## hydroxylated monoclinic ZrO2(-111), with 4.5 bridging OH per nm², after adsorbing 1.5 HCl per nm², 1.33 nm² cell
rev-vdW-DF2//r²SCAN+rVV10 results
remark: a rebuilt layer, which a real surface needn't reach
ΔE_vac vs. the unmodified surface (referenced to the potential deep in the slab): 0.45 eV

## hydroxylated bixbyite Y2O3(111), with 3.1 bridging OH per nm², after adsorbing 1.0 HF per nm², 1.94 nm² cell
r²SCAN+rVV10 results
remark: from a provisional projection
F-Y ICOHP (avg.), added F attached to 3 Y: -2.11 eV
avg. F-Y bond order from ICOBI, added F on 3 Y: 0.23

## nitrogen-on-oxygen substitutional defect in Ga2O3 (amorphous), at the position of a host O atom formerly bound to Ga (1.83 Å), Ga (1.91 Å) and Ga (1.92 Å)
hybrid DFT (HSE06) results
remark: a learned potential made the glass; not checked against measurements, and a related check on crystals missed; the RPA puts such levels lower in energy; one site in one model
transition level ε(+/−) measured down from the CBM: 1.76 eV

## elementary step CH3NH* → CH3N* + H* on Si-terminated MoSi2(10-11) (hexagonal phase)
optB88-vdW//rev-vdW-DF2 results
remark: not checked against measurements
reaction energy with each species adsorbed separately: 0.03 eV